According to r2SCAN+SOC, Nb1 Ni2 Si2 Ta1 (space group Pmn21) has an average DOS within approximately ±0.4 eV of the Fermi level of 0.565 states/eV per atom.
According to DFT-PBEsol, C4 Ge1 S2 Si1 Ti8 (space group Imm2) (at 16 GPa) has an average DOS within approximately ±0.4 eV of the Fermi level of 0.301 states/eV per atom.
At the LAK level, Fe6GaTl (space group P4/mmm) shows an average DOS within approximately ±0.2 eV of the Fermi level of 0.506 states/eV per atom, a spin polarisation near the Fermi level of -42.66 % and a maximum spin magnetic moment on a single atom of 2.851 μB.
At the DFT-HSE06 level, ZnCdGe2P3As (space group P1) shows a calculated smallest valence-to-conduction band gap at the same k-point of 1.639 eV and a median energy of optical excitations of 4.611 eV.
At the DFT-PBEsol level, AlPSSe3 (space group P1) shows a calculated smallest valence-to-conduction band gap at the same k-point of 1.573 eV.
According to DFT (LDA), Rb2K2AuBr2Cl (space group P2/m) (+2.4% biaxial strain in the (001) plane) has a strain energy Es of 2.702 meV/atom and a half-trace of the in-plane stress tensor (compression negative) of 0.528 GPa.
According to DFT-HSE06, Os1 Rh8 Ru1 (space group P2/m) (-3% biaxial strain in the (100) plane) (remark: doubtful: the average over energy may be far from the value at the Fermi level itself, and can even change the other way) has an average DOS within approximately ±0.2 eV of the Fermi level of 0.802 states/eV per atom.
At the MGGAC level, H1 I3 (space group P21/m) (at 4.5 GPa) shows a calculated smallest valence-to-conduction band gap at the same k-point of 0.902 eV.
At the DFT-r2SCAN level, Al4 In1 N7 Sc2 (space group R3m) shows a calculated smallest valence-to-conduction band gap at the same k-point of 1.978 eV.
At the DFT-HSE06 level, Cr2VNb2N5 (space group P1) (Cm order) shows a calculated bandgap of 0.00 eV.
According to PET-MAD-S 1.6+D3(BJ) (machine-learned potential), Al4 Cd1 Sb4 Se1 (space group R3m) (+2.4% uniaxial strain along [11-20], other dimensions held) has a strain energy Es of 4.658 meV/atom and a uniaxial normal stress (compression negative) of 2.103 GPa.
According to OFR2, Pt8Al (space group I4/mmm) has a formation enthalpy of -0.32 eV per atom.